B1 RbBr; PBE+SOC; hole mass (harmonic mean over directions) 1.466 m_e
Mn2Ni4PbGa (R-3m); LDA; net magnetic moment 0.98 μB per atom
orthorhombic CoB (Cmcm, #63), uniaxially strained by -1.2% along [100]; GGA-PBE; lowest optical phonon at the zone centre (negative if imaginary) 193.5 cm⁻¹
hexagonal In4AuCo7 (P-6m2, #187), P = 8 GPa; GGA-PBEsol; calculated band gap 0.00 eV
WPCl, 2D sheet, isotropic in-plane strain of +2%; PET-OMAD-S (machine-learned potential); energy relative to the unstrained cell 8.463 meV/atom; mean in-plane stress, positive in tension 2.325 N/m
Sn5SiGe6 (P31m), +1.5% shear strain between [1-100] and [11-20]; GFN1-xTB (tight binding); energy relative to the unstrained cell 0.515 meV/atom; shear stress 0.394 GPa
tetragonal Al2NP (P-4m2, #115), same cell size and shape as Ga2NP; LDA (remark: without LO-TO splitting); highest zone-center phonon frequency 509 cm⁻¹
tetragonal Al3SbAs2 (I-4m2, #119); PBE+D3(BJ) (remark: doubtful); mean electron effective mass 0.34 electron masses